Calculated properties

CeBC (space group No. 12) by r2SCAN+rVV10 => ρ_calc 6.35 g cm⁻³, energy of cohesion 6.61 eV/atom, DOS at EF 0.678 per eV per atom
Ca2NdMg4Ge4 (space group No. 44) by r2SCAN => ρ_calc 4.10 g cm⁻³, energy above the convex hull of competing phases 56 meV/atom, DOS at EF 0.18 per eV per atom